Calculated properties

r2SCAN+rVV10 predicts that a loss peak (mostly the O-H stretch of OH bonded to Si) in the infrared difference spectrum (after less before, reacting groups only, field normal to the surface, 20 cm-1 line width) of the step O-H* + Hf(MeCp)2Me(OMe) → O-Hf(MeCp)2(OMe)* + CH4 on SiO$_{2}$(101) (α-cristobalite, 4.9 single silanols/nm²) (1.6 nm² cell) (remark: not checked against measurements; the product may have lower forms) has an infrared intensity lost (per cell, as that of one line of the same height) of 8.9 km/mol.

r2SCAN+rVV10 gives a loss peak (mostly the Ge-H stretch of GeH2 bonded to two Si) in the infrared difference spectrum (after less before, reacting groups only, field normal to the surface, 20 cm-1 line width) of the step Cl* + H* → HCl(g) (with one atom from each of two neighbouring top atoms that aren't dimerised (SiH-Cl and GeH-H); each site atom also has an outer H) on otherwise H-covered Si(001)-2×1 (2.4 nm² cell) (remark: not checked against measurements; this method's intensities are noisy on Si and Ge, and weak ones by twofold or more; the product may have lower forms) an infrared intensity lost (per cell, as that of one line of the same height) of 1.7 km/mol.

r2SCAN+rVV10 predicts that a loss peak (mostly the scissor of NH2 bonded to Si) in the infrared difference spectrum (after less before, reacting groups only, field normal to the surface, 20 cm-1 line width) of the step N-H* + HfCp(NMe2)3 → N-Hf(C5H5)(NMe2)2* + HNMe2 on NH$_{2}$/NH-terminated β-Si$_{3}$N$_{4}$(0001) (6.0 NH$_{2}$ nm⁻², 6.0 NH nm⁻²) (1.5 nm² cell) (remark: not checked against measurements; the product may have lower forms) has an infrared intensity lost (per cell, as that of one line of the same height) of 80 km/mol.